First-principles data

With r²SCAN, we obtain for ScBe5 (space group P6/mmm) a total magnetic moment per atom of 0.0 Bohr magnetons per atom. Calculations on interstitial C (C<sub>i</sub>) in Nb<sub>14</sub>S<sub>5</sub> (space group Pnma) with r²SCAN yield a binding energy of a single interstitial C atom of 0.90 eV, a ΔV<sub>rel</sub>(C_i) of 6.2 Å³ and a change in total magnetic moment of the cell on adding one C atom of 0.00 Bohr magnetons. With r²SCAN, we obtain for the (201) surface of Cu3In3O8 (space group C2/m) (remark: perhaps lowered by a distortion) a surface energy γ of 1.1 J/m^2. Calculations on Ti<sub>2</sub>SnC MAX phase (space group P6<sub>3</sub>/mmc) with r²SCAN yield an elongation of the crystal's equilibrium form of 1.21, a flatness of the crystal's equilibrium form of 1, a fractional area of the dominant set of symmetry-equivalent faces on the Wulff polyhedron of 46 %, an area-weighted mean surface energy from the Wulff construction of 1.735 J/m^2, a nanoparticle formation energy (size 5 nm) of -0.594 eV/atom and a particle sphericity from the Wulff construction of 0.94. Calculations on the (111) surface of La2IrO6 (space group P212121) with r²SCAN (remark: perhaps lowered by a distortion) yield a surface energy γ of 0.9 J/m^2. Calculations on Tl3GdI6 (space group C2) with PBEsol, at the ground state's structure yield an estimated depth of the Ce³⁺ 5d level below the conduction band edge of 0.87 eV. With r2SCAN+U, we obtain for Cu<sub>16</sub>Cd<sub>7</sub>CrO<sub>32</sub> (space group I-4) a V/N of 10 Å3/atom. Calculations on B32 NaIn with r2SCAN+rVV10 yield a mass density of 4.76 g cm⁻³, an E<sub>coh</sub> per atom of 2.13 eV/atom and a DOS at E<sub>F</sub> of 0.137 per eV per atom. When it is measured, the density is 4.7 g/cm³ (B32). With a hydrogen-like model (on r2SCAN+rVV10's band mass), we obtain for interstitial H (H<sub>i</sub>) in Ag<sub>2</sub>In<sub>2</sub>Se<sub>3</sub>S (space group C2) (remark: a hydrogen-like estimate) a HSE06 donor ionization energy of 0.01 eV and a deepest defect energy level above the VBM or below the CBM, whichever is closer (DFT-HSE06) of 0.01 eV. With r²SCAN, we obtain for BaSr4O5 (space group R-3m) a formation energy per atom of -2.9 eV/atom. Calculations on Rh2Pd13 (space group P-3m1) with GGA-PBEsol yield a V/N of 14 Å3/atom. With r²SCAN, we obtain for BaAg<sub>2</sub>SiTe<sub>4</sub> (space group I222) a V/N of 33 Å3/atom. Calculations on a (110)-oriented surface of UNi<sub>4</sub>Zn (space group F-43m) with r²SCAN yield a r²SCAN adsorption energy of O of -1.56 eV, a r²SCAN adsorption energy of C of 1.58 eV and a r2SCAN-calculated ΔΔE_ads(C − O) of 3.142 eV. With r2SCAN+rVV10, we obtain for SrCdSb (space group C2/m) a specific surface energy of the easiest face in its most favourable termination of 0.45 J/m^2. Calculations on BaErCuS<sub>3</sub> (space group Cmcm) with HSE06 with spin-orbit coupling where it matters, averaged at 300 K, over all directions (remark: without spin-orbit coupling) yield a ⟨m<sub>h</sub>*⟩ (HSE06) of 0.86 m_0. Calculations on a (110)-oriented surface of InSb-I with RPBE (remark: relaxed again to a volume 9% larger than its try's) yield a RPBE-calculated hydrogen adsorption energy ΔE_H* of 0.89 eV. With HSE, we obtain for ErY3Ti4Si2O18 (space group P21) (remark: 4f levels left out) a theoretical E<sub>g</sub> of 5.1 eV. Calculations on V6NiGa (space group Pm-3) with r²SCAN yield a bulk modulus of 194 GPa. Calculations on Ba<sub>15</sub>Cu<sub>8</sub>MnO<sub>24</sub> (space group P1) with r2SCAN+U yield a maximum atomic magnetic moment μ<sub>max</sub> of 4.04 Bohr magnetons, a volume magnetization μ<sub>0M</sub> of 0.00 T and an energy by which FM order is favored over the best competing order of -80 meV per magnetic atom. Calculations on Ag in dilute solid solution in Nb<sub>3</sub>AlC<sub>2</sub> (space group P6<sub>3</sub>/mmc) with r²SCAN yield an E<sub>sol</sub>(Ag) of 0.98 eV, an enthalpy of solution of Ag at saturation of 0.98 eV and a lattice volume change per dissolved silver atom of 4.1 Å³. Calculations on Cs<sub>6</sub>GaSb<sub>3</sub> (space group P2<sub>1</sub>/m) with HSE yield a theoretical min. direct gap of 1.16 eV, a theoretical electronic band gap E<sub>g</sub> with SOC included of 1.00 eV, a mass density of 4.46 g cm⁻³ and a decomposition energy ΔE<sub>d</sub> (compound minus competing phases) of -39 meV atom⁻¹. With HSE, we obtain for AgZn15O12S4 (space group Cm) a theoretical E<sub>g</sub> of 0.8 eV. With r²SCAN, we obtain for RuGa<sub>3</sub> (space group P4<sub>2</sub>/mnm) a mass density of 7.34 g cm⁻³, a decomposition energy ΔE<sub>d</sub> (compound minus competing phases) of -69 meV atom⁻¹ and an E<sub>coh</sub> per atom of 4.10 eV/atom. Calculations on NiSnF<sub>4</sub> (space group P-1) with r2SCAN+U yield a V/N of 13 Å3/atom. Calculations on Zn<sub>7</sub>Ta<sub>8</sub>MoO<sub>28</sub> (space group P1) with HSE yield a theoretical E<sub>g</sub> of 1.4 eV. Calculations on the (121) surface of Ag2MgSiTe4 (space group I-4) with r2SCAN+rVV10 (remark: may be polar) yield a surface energy γ of 0.5 J/m^2. Calculations on a (101)-oriented surface of PtGe<sub>2</sub> (space group Pnnm) with RPBE yield a surface energy γ of 0.5 J/m^2. Calculations on a neutral vacant Te site (Va<sub>Te</sub>) in Cd<sub>3</sub>Ga<sub>2</sub>Te<sub>6</sub> (space group C2) with r2SCAN+rVV10 yield a total magnetic moment difference (cell with one vacancy minus perfect cell) of 0.00 Bohr magnetons. Calculations on Sr<sub>2</sub>La<sub>2</sub>O<sub>5</sub> (space group Cmcm) with r²SCAN yield a formation energy per atom of -3.3 eV/atom. With r²SCAN, we obtain for Cu<sub>8</sub>FeGa<sub>7</sub>O<sub>16</sub> (space group P1) a shear modulus G of 32 GPa and a Young's modulus of elasticity of 86 GPa. Calculations on a P-on-S substitution (P<sub>S</sub>) in ordered CdSe<sub>0.8</sub>S<sub>0.2</sub> (space group P3m1) with r2SCAN+rVV10, against HSE06's band edges yield a donor ionization energy of 1.51 eV, an acceptor CTL w.r.t. VBM of 0.43 eV, a deepest defect transition level, from the nearer of the VBM and CBM of 0.43 eV, a defect-related photoluminescence (PL) peak energy of 0.91 eV and a classical capture barrier height in the configuration coordinate diagram of 0.91 eV. Calculations on HgGa4Sb4Te (space group R3m) with r2SCAN+rVV10 yield a flatness of the crystal's equilibrium form of 1 and an area-weighted mean surface energy from the Wulff construction of 0.59 J/m^2.